formula; space group; case; method; remark; result
amorphous In-Ga-O with In:Ga = 1:1; -; "O atom (bonded to 1 In and 2 Ga; 2.87 Å from the defect) at an O vacancy holding one H (charge -1; as H on metal; the missing O was bonded to 3 In and 1 Ga; nearest metals In at 2.0 Å, Ga at 2.1 Å, In at 2.2 Å, In at 2.4 Å and Ga at 3.2 Å)"; LAK on r2SCAN geometries; "such values missed their lab check; a learned potential made the glass; it may ionize in a larger cell; metals trap two of the electrons, and in HSE06 such forms are almost never as stable as charge +1"; C_Q (e²qQ/h) of ¹⁷O 3.74 MHz
an isolated pair of neutral B and Mn atoms; -; lowest electronic state found, relative to the separate atoms; scalar-relativistic r2SCAN; not checked against measurements; "pair potential V(r) at r = 0.35 Å 749.8 eV; pair potential V(r) at r = 0.4 Å 536.1 eV; pair potential V(r) at r = 0.45 Å 394.9 eV; pair potential V(r) at r = 0.5 Å 294.9 eV; pair potential V(r) at r = 0.6 Å 163.9 eV; pair potential V(r) at r = 0.7 Å 90.53 eV"
intact N2 molecule in the interstitial space of amorphous In–Ga–Zn oxide (In/Ga/Zn = 2/1/2); -; site: beside a void, form at q = 0: N2 molecule, metal bonds: none on either N, EC − EF = 0 eV, reference: N2(g); HISS; "a learned potential made the glass; not checked against measurements; without dispersion; one site in one model"; defect formation energy E^f[X^q] for q = 0 1.15 eV
TiN(111) slab capped by a complete layer of NH in place of the next N plane; -; "Ti atom (in Cl3Ti; bonded to 3 Cl, and to 3 N of the surface) of the adsorbed product of the step N-H* + TiCl4 → N-TiCl3* + HCl, coverage = 1.08/nm2"; RPBE ΔSCF on r2SCAN+rVV10 geometries; "not checked against measurements; an idealized termination; the product may have lower forms; less sure for a transition metal in a compound"; Ti 2p3/2 chemical shift from titanium bonded to 4 Cl in the free TiCl4 molecule, vacuum-referenced by adding the adsorbate-free surface's work function -6.47 eV
formation of CH3O* and H* from CH3OH* on the Ru(0001) slab with EtCp preadsorbed at a surface density of 1.9 nm⁻²; -; 1.59 nm² surface supercell; harmonic transition-state theory on rev-vdW-DF2; this method missed its lab check on clean surfaces' barriers; "log10 k_fwd (s⁻¹) at 200 °C 7.5; log10 k_fwd (s⁻¹) at 300 °C 8.3; log10 k_fwd (s⁻¹) at 400 °C 8.8; log10 of the site-normalized backward rate constant in s⁻¹ at unit coverages, 300 °C 2.5"
one adsorbed Ir atom on the bare (110) surface of InAs; -; -; rev-vdW-DF2; "the same calculation in r2SCAN+rVV10 missed its lab check on barriers; the adatom is metastable, as it's lower once it enters or rearranges the surface; it may sink or react before it hops; it lies within the top layers, so is no ordinary adatom; probably depends on the cell's size"; hopping diffusion barrier E_hop along the lowest-barrier direction 0.591 eV
α-alumina; No. 167; K at an interstitial site (K_i), in the energetically most favorable arrangement on its migration route; DFT-PBEsol; "a rival form or path lies close; not checked against measurements"; "defect relaxation volume in charge state +1 at EF = E_VBM 24.7 Å3; relaxation volume ΔV_rel of the +1 charge state, Fermi energy at the conduction band edge 32.9 Å3"
silver; No. 225; free-standing wire, 0.98 nm across and running along [111],, 31 atoms in one repeat length; RPBE on rescaled r2SCAN geometries; not checked against measurements; "excess energy with respect to bulk at 0 K 0.325 eV per atom; surface excess energy based on nominal area at 0 K 0.70 J/m²"
AlN(0001) with a mixed 3:1 NH2:NH3 termination, one group on every top Al atom; -; bis(acetylacetonato)dioxomolybdenum adsorbed, 1.00 nm² surface unit cell; transition-state theory on ωB97M-V//r2SCAN+rVV10; "not checked against measurements; crowded by its periodic images; the polar slab has an unscreened field"; "Arrhenius parameter Ea of molecular desorption at 250 °C 1.01 eV; 150 °C rate constant for desorption as the intact molecule, as log10(k/s⁻¹) 7.0; 250 °C rate constant for desorption as the intact molecule, as log10(k/s⁻¹) 9.3; 350 °C rate constant for desorption as the intact molecule, as log10(k/s⁻¹) 10.9; 450 °C rate constant for desorption as the intact molecule, as log10(k/s⁻¹) 12.0"
Si at the Σ11 (113)[1-10] symmetric tilt grain boundary in bcc Mo; -; most stable site, one solute atom per 0.99 nm²; DFT-r2SCAN; -; "shortest Si–Mo interatomic distance involving the solute 2.49 angstrom; Si solute charge from Bader analysis -0.64 e; atomic volume of the Si solute (Voronoi) 14.0 Å3"
tetragonal perovskite barium titanate; -; Cr substituting for Ba (CrBa); DFT-r2SCAN; the perfect host is probably unstable at 0 K; "closest chromium–oxygen distance, charge state +4 1.56 angstrom; Cr off-site displacement, q = +4 1.26 angstrom; closest chromium–oxygen distance, charge state +3 1.53 angstrom; Cr off-site displacement, q = +3 1.22 angstrom; closest chromium–oxygen distance, charge state +1 1.87 angstrom; Cr off-site displacement, q = +1 1.18 angstrom"
gas-phase dissociative electron attachment e⁻ + P(OEt) → P⁻ + OEt; -; -; ωB97M-V//ωB97X-D3(BJ); "not checked against measurements; a structure keeps a stray imaginary mode"; thermochemical threshold at 0 K 2.52 eV
B at the coincidence interface of Mo(110) with Si-terminated 3C-SiC(111); -; one solute atom per 0.84 nm², matched at 6:5 surface cells, rotated by 19.5°, SiC strained by 2.3% and 0.2%; DFT-PBEsol; "not checked against measurements; an idealized interface, with no sites tried inside the SiC"; E_seg,min (from a bulk Mo interstitial site, negative if bound) -2.11 eV
gas-phase dissociation HCOOMe → OCH3 + HCO; -; parent molecule: methyl formate; ωB97M-V//ωB97X-D3(BJ); not checked against measurements; 0 K bond dissociation energy 4.20 eV
tantalum carbide; No. 225; Ti substituting for Ta (TiTa), element-rich limits at μi = μi(pure element) or where a vacancy formation energy reaches zero, other compounds neglected; RPBE on r2SCAN geometries; not checked against measurements; "dissolution energy of Ti from bulk Ti (Ta-rich) -1.82 eV; dissolution energy of Ti from bulk Ti (C-rich) -2.23 eV"
Sb-doped SiGe (F-43m, 6.25% of Si sites substituted, 1.5×10²¹ cm⁻³); -; ordered alloy, periodic dopants in charge state q = 0, undoped lattice parameters from r2SCAN, w/o SOC; TASK on r2SCAN geometries; "the same calculation in HSE06 missed its lab check; the sampled k-points may miss some valleys"; "Fermi energy measured from the top of the valence band 1.412 eV; electron Drude effective mass 0.383 mₑ; ħω_p 2.30 eV"